First-principles data

Crystal  System  Theory  Remark  Surface distortion energy [eV]  Deformation energy of the adsorbate [eV]  Adsorbate-slab interaction energy, excluding deformation energies [eV]  Ec^nl contribution to E_ads [eV]
Hf(NEtMe)4 adsorbed on bare rutile SnO2(110)  molecular adsorption, coverage 0.58 nm⁻²  r²SCAN+rVV10  partly dissociated, with a bond stretched by over 18%; at best metastable, as a reacted form is lower in r2SCAN+rVV10  2.66  5.41  -12.08  -1.46